First-principles data

crystal & system & theory & remark & (-1/-2) CTL above the VBM [eV] & (-1/-2) CTL below the CBM [eV] \\
\hline
4H-carborundum & iridium at the silicon position, site 2b, first coordination shell 4 × C, average site–C distance 1.89 Å & r2SCAN with HSE06 band edges & spin-orbit coupling matters here, and is left out; less sure for a partly filled d or f shell; a charge may not be stable; the host's gap may be too narrow & 2.91 & 0.23 \\